Calculated properties

MACE-MPA-0 (machine-learned potential) predicts that BaMn2Pb2 (Fmmm) has a mean atomic volume of 28.8 A^3/atom.